Calculated properties

PBEsol on HSE06 geometries run on wurtzite GaN (P63mc), Cd on Ga's site next to Zn on Ga's site, charge -1, spin 1/2, about C1 symmetry, nucleus: Ga with 4 N at 1.92 to 1.95 Å, 3.54 Å from the atom with the most spin (remark: the isotropic part lacks core polarization) finished: isotropic ⁶⁹Ga hyperfine coupling a = -20.0 MHz, axial ⁶⁹Ga hyperfine coupling b (A∥ = a + 2b) = 0.49 MHz
DFT-HSE06 run on β-gallium sesquioxide, Hf-vacancy pair (Hf_Ga–V_Ga), charge 0, spin 1, on the Ga site with 4 O at a mean 1.84 Å and the Ga site with 4 O at a mean 1.84 Å, about C2h symmetry, nucleus: Ga with 6 O at 1.92 to 2.08 Å, 1.98 Å from the atom with the most spin, mean of 4 alike (remark: the isotropic part lacks core polarization) finished: isotropic ⁶⁹Ga hyperfine coupling a = -41.7 MHz, axial ⁶⁹Ga hyperfine coupling b (A∥ = a + 2b) = -0.29 MHz